DFT results

We ran DFT (r2SCAN) on GaGe2Ta5 [I4/mcm, tetragonal] and found that its Vzz at the Ga nucleus is 3.25 ×10²¹ V/m², its asymmetry parameter η of the Ga EFG tensor is 0.00, its magnitude of e²qQ/h at the Ga site is 13.4 MHz, its highest nuclear quadrupole resonance frequency of gallium is 6.71 MHz, its Vzz at the Ge nucleus is 8.32 ×10²¹ V/m² and its asymmetry parameter η of the Ge EFG tensor is 0.50. We ran r²SCAN shifted to the HSE06 gap on SrB4Se7 [Pmn21] and found that its photon energy hν at the 1 per micron onset of direct absorption is 3.40 eV, its calculated absorption onset energy minus bandgap is 0.24 eV, its photon energy hν at the 10 per micron onset of direct absorption is 3.73 eV, its direct-transition absorption coefficient α(589 nm) is 0.00 per μm and its ideal solar cell efficiency for a 0.5 μm thick absorber with direct absorption only is 1.9 %. We ran DFT (r2SCAN) on AgCs3Si4 [Pmmn, orthorhombic] and found that its avg. Bader vol. (Cs) is 41.6 Å^3, its avg. Bader vol. (Ag) is 26.8 Å^3 and its avg. Bader vol. (Si) is 33.2 Å^3. When C4H10Cl2GaN [P2_1/c, monoclinic] is calculated with r²SCAN+rVV10 shifted to the HSE06 gap, the n (λ = 589 nm, E at 49° to c) is 1.62, the nb(589 nm) is 1.65 and the refractive index at 589 nm for light polarized at 23° to a is 1.66. When Ba6P2Rh [C2/m, monoclinic] is calculated with r²SCAN+rVV10, the 5p orbital population per Ba atom (occupied states) is 6.0, the normalized first moment of the occupied Ba 5p projected density of states about EF is -14.05 eV, the 4d orbital population per Rh atom (occupied states) is 9.1, the normalized first moment of the occupied Rh 4d projected density of states about EF is -1.77 eV, the 3p orbital population per P atom (occupied states) is 5.0 and the normalized first moment of the occupied P 3p projected density of states about EF is -1.82 eV. We ran DFT (r2SCAN) on BaMg2NiZn [P4/mmm, tetragonal] and found that its unscreened free-electron (Drude) plasma energy is 3.33 eV, its minimum unscreened plasma energy over polarizations is 3.14 eV, its energy of the lowest-lying plasmon is 9.92 eV, its αs (opaque sample) is 52 %, its T_lum (film thickness 10 nm) is 24 % and its width of the photon-energy range with hyperbolic dispersion is 0.00 eV. We ran DFT (r2SCAN) on MgNi10P3 [Fm-3m] and found that its Vzz at the Mg nucleus is 0.00 ×10²¹ V/m², its Vzz at the P nucleus is 0.71 ×10²¹ V/m² and its asymmetry parameter η of the P EFG tensor is 0.00. We ran DFT (r2SCAN) on AlNiZn2 [Pmmn, orthorhombic] and found that its volume-specific absorption cross-section σ_abs/V of a small sphere in H₂O (400–700 nm) is 10 μm²/μm³ and its volume-specific absorption cross-section σ_abs/V of a small sphere in H₂O (700–1350 nm) is 7.1 μm²/μm³. When Pd2AgGa6 [C2/m] is calculated with DFT (r2SCAN), the volume per atom is 16.8 Å³ per atom. We ran DFT (r2SCAN) on Ba2ZnAmO6 [Fm-3m] and found that its E_above_hull is 0.0 meV/atom, its E_coh is 5.01 eV atom⁻¹, its volumetric mass density is 7.77 g/cc and its formation energy with SOC is -2.604 eV atom⁻¹. When K2CuNbS4 [Fddd] is calculated with r²SCAN+rVV10, the first-order pressure coefficient of the electronic gap is -8.0 meV/GPa, the calculated change in band gap per unit volumetric strain is 0.18 eV, the calculated volume deformation potential of the minimum direct band gap is -0.11 eV and the bulk modulus of elasticity is 22.8 GPa. When Pd2RhTe4 [C2/m] is calculated with DFT (r2SCAN), the 5p orbital population per Te atom (occupied states) is 4.1 and the normalized first moment of the occupied Te 5p projected density of states about EF is -3.81 eV.